Calculated properties

compound	system	method	remark	result
(2×1) Si(100) with one hydrogen atom chemisorbed on each atom of the surface dimers	etch step (*Si)2(*SiH)Si• + CHF3(g) → (*Si)2(*SiH)SiF + CHF2(g) (the dangling bond taking F from CHF3), in-plane cell area of 1.18 nm²	r²SCAN+rVV10	not checked against measurements	E_ads of the reactant (negative if bound) -0.21 eV; E_rxn (non-interacting products minus non-interacting reactants) -0.38 eV; ΔE (separated reactants → adsorbed products) -0.58 eV; desorption energy E_des of the volatile product 0.20 eV
bare α-quartz SiO2(0001) reconstructed into surface Si–O–Si bridges	etch step (*O)3SiF + HF(g) → (*O)2SiF2 + *OH (HF breaking the Si-O back bond; once the site has reacted with 1 HF), in-plane cell area of 1.44 nm²	rev-vdW-DF2//r²SCAN+rVV10	not checked against measurements	E_ads of the reactant (negative if bound) -0.29 eV; product energy relative to the separated reactants 0.18 eV; ΔE_r for the best of the sites examined (separated reactants to product) -0.34 eV
c(4×4)α reconstruction of clean GaAs(001)	reaction PH2C(CH3)3(g) → PHC(CH3)3* + H* (dissociative adsorption; PHC(CH3)3 goes to the Ga atom and H to the As atom) at the two atoms of one dimer (bare Ga and bare As), the block's central dimer, A_cell = 1.28 nm²	HSE06-D3(BJ)//r²SCAN+rVV10	not checked against measurements	reactant adsorption energy (negative if bound) -1.53 eV; reaction energy from separated reactants to product -0.88 eV
amorphous HfO2 with 6.7 F per nm²	ligand transfer F* + GeCl4 → Cl* + GeFCl3, which hands Cl to a top Hf atom (originally bonded to 5 F and 1 O), 1.19 nm² cell	r²SCAN+rVV10	not checked against measurements; one patch of a glass that a learned potential made; the surface is metastable, as it has a lower form	reactant adsorption energy before reaction (negative means binding) -0.76 eV; energy of the separated products relative to the separated reactants 0.32 eV; ΔE_rxn (separated reactants → adsorbed products, before desorption) -0.27 eV; desorption energy of the volatile product 0.59 eV
β-Si3N4(0001) with 6.0 NH2 and 6.0 NH per nm²	reaction N-H* + Si(OMe)4 → N-Si(OMe)3* + MeOH (first ligand exchange), 1.50 nm² cell	RPBE//r²SCAN+rVV10	not checked against measurements	E_ads before reaction (negative = bound) 0.25 eV; E_rxn (non-interacting reactants to non-interacting products) 0.72 eV; ΔE_rxn (separated reactants → separated products, best site found) 0.66 eV; energy of the adsorbed products relative to the separated reactants, prior to desorption 1.13 eV; E_des of the gas-phase product -0.40 eV
hydroxylated monoclinic-phase ZrO2(-111) slab with 2.3 on-top OH, 2.3 bridging OH and 2.3 H2O per nm²	reaction O-H* + SiH(NMe2)3 → O-SiH(NMe2)2* + HNMe2 (first ligand exchange), surface supercell of 1.33 nm²	HSE06-D3(BJ)//r²SCAN+rVV10	not checked against measurements	reactant adsorption energy (negative if bound) -1.01 eV; reaction energy with both reactants and products at infinite separation -1.25 eV; reaction energy ΔE, separated reactants → separated products, at the most favorable site found -1.49 eV; ΔE_rxn from the separated reactants to the adsorbed products, prior to desorption -1.82 eV; desorption energy of the gas-phase product 0.57 eV
4H-SiC(11-20) (rest of the surface covered with H)	reaction Si2H6(g) → SiH3* + SiH3* (dissociative adsorption; SiH3 goes to the Si atom and SiH3 to the C atom) at two bonded surface atoms (bare Si and bare C), simulation cell of area 1.07 nm²	r²SCAN+rVV10	not checked against measurements	E_ads before reaction (negative = bound) -0.63 eV; reaction energy ΔE (separated reactants → product) -2.43 eV
(111) surface of germanium with every outermost atom terminated by a single hydrogen atom	etch step (*Ge)GeH2(OH) + HCl(g) → *GeH + GeH2Cl(OH)(g) (HCl breaking the last Ge-Ge back bond), in-plane cell area of 1.25 nm²	HSE06-D3(BJ)//r²SCAN+rVV10 with a ωB97M-V cluster correction	not checked against measurements	E_ads of the reactant (negative if bound) -0.37 eV; E_rxn (non-interacting products minus non-interacting reactants) -0.14 eV; ΔE (separated reactants → adsorbed products) -0.44 eV; desorption energy E_des of the volatile product 0.30 eV
InF3(01-12)	ligand transfer F* + AlCl(CH3)2 → CH3* + AlFCl(CH3), which hands CH3 to a top In atom (originally bonded to 6 F; already with 2 CH3 in place of as many F), cell area 1.17 nm²	ωB97M-V//r²SCAN+rVV10	not checked against measurements	reactant adsorption energy before reaction (negative means binding) -2.58 eV
hydroxylated bixbyite In2O3(111), with 3.4 bridging OH per nm²	etch step *In + *OH + HF(g) → *In-F + H2O(g) (HF turning OH into H2O), 1.78 nm² cell	rev-vdW-DF2//r²SCAN+rVV10	not checked against measurements	E_ads of the reactant (negative if bound) -0.96 eV; E_rxn (non-interacting products minus non-interacting reactants) -0.38 eV; reaction energy ΔE at the most favourable site found (isolated reactants to isolated products) -0.38 eV; ΔE (separated reactants → adsorbed products) -1.15 eV
bare wz-ZnO(10-10) surface	reaction GaMe3 → GaMe2* + Me* (dissociative adsorption), surface supercell of 1.34 nm²	HSE06-D3(BJ)//r²SCAN+rVV10	not checked against measurements	reactant adsorption energy (negative if bound) -1.81 eV; reaction energy from separated reactants to product -1.76 eV
chlorinated α-Al2O3(0001), with 5.1 terminal Cl and 5.1 bridging OH per nm²	etch step *AlCl + HCl(g) → *AlCl-Cl + H (on 1 O) (HCl splitting its H-Cl bond), 1.37 nm² cell	RPBE//r²SCAN+rVV10	not checked against measurements	E_ads of the reactant (negative if bound) 0.39 eV; product energy relative to the separated reactants 0.71 eV; energy of the same dissociation from the separated reactants to its lowest product found, which may be bonded otherwise than in the equation 0.60 eV
bare MgO(100) slab	etch step SOCl2(g) → Cl (on 1 Mg) + SOCl (on 2 Mg and 1 O), with the surface's Mg-O parted (SOCl2 breaking its S-Cl bond), in-plane cell area of 1.41 nm²	RPBE//r²SCAN+rVV10	not checked against measurements	E_ads of the reactant (negative if bound) 0.14 eV; product energy relative to the separated reactants -0.32 eV
WSe2 monolayer	etch step O3(g) → O (on 1 Se) + O2 (near the surface, with no covalent bond to it) (O3 breaking its O-O bond), cell area 1.51 nm²	HSE06-D3(BJ)//r²SCAN+rVV10	not checked against measurements; its electronic state is in doubt	reactant adsorption energy before reaction (negative means binding) -0.18 eV; reaction energy relative to the separated reactants -1.50 eV
H-terminated Ge(001)-(2×1)	reaction CH3(g) + H* → CH4(g) (abstraction by a radical) at a surface Sn atom next to Ge, surface supercell of 2.56 nm²	HSE06-D3(BJ)//r²SCAN+rVV10	not checked against measurements; an electron probably moves on adsorption; the surface has already gained unpaired spins	reactant adsorption energy (negative if bound) -0.62 eV
NH2- and H-covered GaN(10-10), each outermost Ga bearing one NH2 and each outermost N one H	reaction N-H* + Ga(NMe2)3 → N-Ga(NMe2)2* + HNMe2 (first ligand exchange), surface supercell of 0.99 nm²	HSE06-D3(BJ)//r²SCAN+rVV10	not checked against measurements	reactant adsorption energy (negative if bound) -1.40 eV; reaction energy with both reactants and products at infinite separation 0.45 eV; reaction energy ΔE, separated reactants → separated products, at the most favorable site found -1.33 eV; ΔE_rxn from the separated reactants to the adsorbed products, prior to desorption -0.87 eV; desorption energy of the gas-phase product 1.32 eV
clean GaN(10-10)	reaction Ga(CH3)3(g) → Ga(CH3)2* + CH3* (dissociative adsorption; Ga(CH3)2 goes to the N atom and CH3 to the Sc atom) at two bonded surface atoms (bare Sc and bare N), 1.32 nm² cell	HSE06-D3(BJ)//r²SCAN+rVV10	not checked against measurements	reactant adsorption energy (negative if bound) -2.50 eV
clean GaP(001) with the (2×4) mixed-dimer reconstruction	reaction CBr4(g) → CBr3* + Br* (dissociative adsorption; CBr3 goes to the P atom and Br to the Ga atom) at the two atoms of one dimer (bare Ga and bare P), surface supercell of 2.36 nm²	r²SCAN+rVV10	not checked against measurements	reactant adsorption energy (negative if bound) -0.77 eV; reaction energy from separated reactants to product -2.75 eV
ZnF2(110) with one added ZnF2 unit	ligand transfer F* + SiCl4 → Cl* + SiFCl3, which hands Cl to the added Zn atom (originally bonded to 5 F), 1.65 nm² cell	HSE06-D3(BJ)//r²SCAN+rVV10	not checked against measurements	reactant adsorption energy before reaction (negative means binding) -0.74 eV; ΔE_rxn (separated reactants → adsorbed products, before desorption) -1.46 eV; net reaction energy including product desorption, relative to the separated reactants, for the lowest-energy surface form found -0.96 eV
clean AlN(10-10)	reaction CBr4(g) → CBr3* + Br* (dissociative adsorption; CBr3 goes to the Al atom and Br to the N atom) at two bonded surface atoms (bare Al and bare N), 1.23 nm² cell	rev-vdW-DF2//r²SCAN+rVV10	not checked against measurements	E_ads before reaction (negative = bound) -1.31 eV
H-terminated InN(0001)	reaction Zn(C2H5)2(g) + H* → ZnC2H5* + C2H6(g) (exchange with a surface group; the molecule's C atom bonds to the surface group's H atom, and the rest of the molecule stays on the surface) at a surface In atom, 3/4 ML H, 1.30 nm² supercell	HSE06-D3(BJ)//r²SCAN+rVV10	not checked against measurements	reactant adsorption energy (negative if bound) -1.27 eV; reaction energy with both reactants and products at infinite separation -1.55 eV
otherwise clean InSb(110)	reaction AsH3(g) + CH3* → AsH2* + CH4(g) (exchange with a surface group; the molecule's H atom bonds to the surface group's C atom, and the rest of the molecule stays on the surface) at a surface In atom, a neighbouring Sb bears H, 1.80 nm² cell	RPBE//r²SCAN+rVV10	not checked against measurements	reactant adsorption energy (negative if bound) -0.01 eV; reaction energy with both reactants and products at infinite separation -0.86 eV; ΔE_rxn from the separated reactants to the adsorbed products, prior to desorption -0.72 eV; desorption energy of the gas-phase product -0.13 eV
adsorbate-free rutile TiO2(110)	reaction AlMe3 → AlMe2* + Me* (dissociative adsorption), surface supercell of 1.15 nm²	RPBE//r²SCAN+rVV10	not checked against measurements; sensitive to the slab's thickness	reactant adsorption energy (negative if bound) -0.06 eV; energy of reaction from isolated reactants to product, at the best site identified -0.78 eV
bare In0.5Ga0.5As(110)	etch step COF2(g) → COF (on 1 As) + F (on 1 In) (COF2 breaking its C-F bond), 1.46 nm² cell	r²SCAN+rVV10	not checked against measurements; the adsorbed state is a chemically bound adduct; the alloy is an ordered stand-in; the path starts from an adduct	E_ads of the reactant (negative if bound) -0.58 eV
(010)-oriented β-Ga2O3 with a hydroxylated surface, 5.8 terminal and 5.8 bridge-bonded OH per nm²	reaction O-SnMe3* + H2O → O-SnMe2(OH)* + CH4 (co-reactant's ligand exchange; following O-H* + SnMe4 → O-SnMe3* + CH4; the grafted Sn is bonded to one O of the surface), surface supercell of 1.37 nm²	ωB97M-V//r²SCAN+rVV10	not checked against measurements	reactant adsorption energy (negative if bound) -0.92 eV; reaction energy with both reactants and products at infinite separation -0.98 eV; reaction energy ΔE, separated reactants → separated products, at the most favorable site found -0.99 eV; ΔE_rxn from the separated reactants to the adsorbed products, prior to desorption -1.16 eV; desorption energy of the gas-phase product 0.18 eV
MgF2(110)	ligand transfer F* + SiHCl(CH3)2 → H* + SiFCl(CH3)2, which hands H to a top Mg atom (originally bonded to 5 F), cell area 1.58 nm²	ωB97M-V//r²SCAN+rVV10	not checked against measurements	reactant adsorption energy before reaction (negative means binding) -0.99 eV; ΔE_rxn (separated reactants → adsorbed products, before desorption) 0.54 eV
adsorbate-free InAs(110)	reaction Si2Cl6 → SiCl3* + SiCl3* (dissociative adsorption; SiCl3 = trichlorosilyl), surface supercell of 1.57 nm²	ωB97M-V//r²SCAN+rVV10	not checked against measurements	reactant adsorption energy (negative if bound) -1.00 eV; reaction energy from separated reactants to product -1.64 eV